DFT results

Within MACE-MPA-0 (machine-learned potential), Ru5Ni2Pt in No. 8 is found to have a transverse elastic wave velocity in the polycrystal of 3.288 km s⁻¹ and a θ_D from elastic constants of 459.1 K.

Within PET-OMat-S (machine-learned potential), Ir4CoRu4 in No. 44 is found to have a transverse elastic wave velocity in the polycrystal of 3.491 km s⁻¹ and a θ_D from elastic constants of 480.0 K.

Within r2SCAN+D3(BJ), Zn2HgS3 in No. 1 is found to have a transverse elastic wave velocity in the polycrystal of 2.227 km s⁻¹ and a θ_D from elastic constants of 276.7 K.

Within MACE-MPA-0 (machine-learned potential), Sr3CaRh2Ag2N2 in No. 69 is found to have a transverse elastic wave velocity in the polycrystal of 2.215 km s⁻¹ and a θ_D from elastic constants of 261.6 K.

Within PET-OMAD-S (machine-learned potential), Ta2Pd4Ag2Hg in Cm is found to have a transverse elastic wave velocity in the polycrystal of 2.105 km s⁻¹ and a θ_D from elastic constants of 280.2 K.

AgGaSTe in Cc was studied in DFT (PBEsol), where its transverse elastic wave velocity in the polycrystal equals 1.871 km s⁻¹ and its θ_D from elastic constants equals 214.1 K.

Ba3SrCu2As2O2 in No. 6 was studied in MACE-MPA-0 (machine-learned potential), where its transverse elastic wave velocity in the polycrystal equals 2.220 km s⁻¹ and its θ_D from elastic constants equals 255.1 K.

TiCo8 in No. 139 was studied in DFT (PBEsol), where its transverse elastic wave velocity in the polycrystal equals 3.426 km s⁻¹ and its θ_D from elastic constants equals 515.4 K.

Hf3CoPt2Ge3 in Amm2 was studied in SevenNet-l3i5 (machine-learned potential), where its transverse elastic wave velocity in the polycrystal equals 2.006 km s⁻¹ and its θ_D from elastic constants equals 264.3 K.

Within MACE-MPA-0 (machine-learned potential), VFe2Pd2Pt4 in No. 8 is found to have a transverse elastic wave velocity in the polycrystal of 2.381 km s⁻¹ and a θ_D from elastic constants of 325.5 K.

LiCu2TaSe3S in Cm was studied in SevenNet-0 (machine-learned potential), where its transverse elastic wave velocity in the polycrystal equals 1.426 km s⁻¹ and its θ_D from elastic constants equals 161.4 K.

Within PET-OMat-S (machine-learned potential), Hf4Cu11Ni in No. 8 is found to have a transverse elastic wave velocity in the polycrystal of 2.085 km s⁻¹ and a θ_D from elastic constants of 289.1 K.

Na2Li2MgZnTe4 in No. 8 was studied in r2SCAN meta-GGA, where its transverse elastic wave velocity in the polycrystal equals 1.902 km s⁻¹ and its θ_D from elastic constants equals 209.4 K.

HfZr5C2P2 in No. 38 was studied in PET-OMAD-S (machine-learned potential), where its transverse elastic wave velocity in the polycrystal equals 3.648 km s⁻¹ and its θ_D from elastic constants equals 477.1 K.

Sc8Sn2SeS5 in Immm was studied in PET-MAD-S 1.6 (machine-learned potential), where its transverse elastic wave velocity in the polycrystal equals 3.239 km s⁻¹ and its θ_D from elastic constants equals 394.6 K.

Co8P8Te5Se3 in No. 1 was studied in r2SCAN meta-GGA, where its transverse elastic wave velocity in the polycrystal equals 3.841 km s⁻¹ and its θ_D from elastic constants equals 498.8 K.

NaLi3H4Se4 in P2 was studied in DFT (PBEsol), where its transverse elastic wave velocity in the polycrystal equals 1.466 km s⁻¹ and its θ_D from elastic constants equals 183.6 K.

Al2BiSbO8 in No. 65 was studied in DFT (PBEsol), where its transverse elastic wave velocity in the polycrystal equals 4.027 km s⁻¹ and its θ_D from elastic constants equals 604.5 K.

Rh6CoNiAl8 in I4/mmm was studied in MACE-MPA-0 (machine-learned potential), where its transverse elastic wave velocity in the polycrystal equals 3.617 km s⁻¹ and its θ_D from elastic constants equals 508.8 K.

MnCo2Ga3 in P4/mmm was studied in r2SCAN meta-GGA, where its transverse elastic wave velocity in the polycrystal equals 2.828 km s⁻¹ and its θ_D from elastic constants equals 407.1 K.

Within MACE-MPA-0 (machine-learned potential), AlGaSi2O6 in No. 157 is found to have a transverse elastic wave velocity in the polycrystal of 4.523 km s⁻¹ and a θ_D from elastic constants of 662.9 K.

Zn5CdS2SeTe3 in No. 8 was studied in Stillinger-Weber (force field), where its transverse elastic wave velocity in the polycrystal equals 2.456 km s⁻¹ and its θ_D from elastic constants equals 278.4 K.

MgZnGeSiO6 in No. 9 was studied in rigid-ion Morse (force field), where its transverse elastic wave velocity in the polycrystal equals 3.409 km s⁻¹ and its θ_D from elastic constants equals 496.2 K.

Cs2Pb2I3Br3 in No. 26 was studied in PET-MAD-S 1.6 (machine-learned potential), where its transverse elastic wave velocity in the polycrystal equals 1.045 km s⁻¹ and its θ_D from elastic constants equals 99.76 K.